Relaxed structures from a DFT study of Si3Ge (P-4m2) with Se on 6.25% of the Ge sites (7.5×10²⁰ cm⁻³); ordered alloy, periodic array of neutral dopants, at the undoped r2SCAN lattice

They can include metastable forms, forms that only their symmetry keeps from distorting, and reference structures, such as a clean host or a free molecule. Many lattices were held, and may come from another functional.

A doped cell (15 Ge, 1 Se and 48 Si atoms), relaxed in r2SCAN on the undoped crystal's lattice:
64
Lattice="0 0 -10.9852 7.7711 7.7711 5.4926 7.7711 -7.7711 -5.4926" pbc="T T T"
Si 7.772 -5.712 -14.976
Si 5.828 -3.885 -12.386
Si 9.714 -3.884 -12.387
Ge 7.772 -3.886 -10.987
Ge 3.898 0 -10.967
Ge 7.772 -0.002 -10.982
Ge 11.645 -0.001 -10.966
Si 7.77 -5.828 -9.589
Si 3.889 -1.946 -9.576
Si 7.771 -1.946 -9.58
Si 11.653 -1.947 -9.577
Si 3.889 1.945 -9.575
Si 7.771 1.942 -9.58
Si 11.652 1.944 -9.575
Si 5.832 -5.809 -8.251
Si 9.709 -5.81 -8.253
Si 1.962 -1.943 -8.222
Si 5.831 -1.941 -8.238
Si 9.711 -1.942 -8.237
Si 13.58 -1.941 -8.222
Si 1.964 1.937 -8.22
Si 5.832 1.938 -8.236
Si 9.71 1.938 -8.236
Si 13.579 1.937 -8.221
Si 5.826 -3.882 -6.898
Si 9.716 -3.883 -6.897
Si 1.945 -0.003 -6.886
Si 5.827 -0.002 -6.893
Si 9.715 -0.002 -6.894
Si 13.596 -0.002 -6.886
Si 5.825 3.88 -6.898
Si 9.715 3.88 -6.898
Ge 3.889 -3.89 -5.49
Ge 7.771 -3.875 -5.506
Ge 3.887 -0.002 -5.486
Ge 7.771 -0.002 -5.491
Ge 11.654 -0.002 -5.486
Ge 3.887 3.885 -5.491
Ge 7.77 3.869 -5.506
Ge 11.653 3.886 -5.491
Si 3.889 -1.945 -4.087
Si 7.77 -1.945 -4.083
Si 11.654 -1.944 -4.086
Si 3.888 1.941 -4.087
Si 7.771 1.941 -4.082
Si 11.655 1.941 -4.088
Si 7.771 5.707 -3.993
Si 5.826 -1.948 -2.743
Si 9.716 -1.946 -2.745
Si 5.826 1.943 -2.743
Si 9.717 1.943 -2.744
Si 2.062 -0.001 -1.497
Si 13.48 -0.001 -1.498
Si 5.828 -0.002 -1.405
Si 9.716 -0.002 -1.405
Si 5.828 3.881 -1.401
Si 9.715 3.88 -1.401
Se 0.001 -0.001 0
Ge 3.883 3.882 0.002
Ge 7.772 3.881 -0.002
Ge 7.771 7.769 0.002
Si 7.771 5.824 1.397
Si 5.832 5.806 2.733
Si 9.71 5.807 2.733
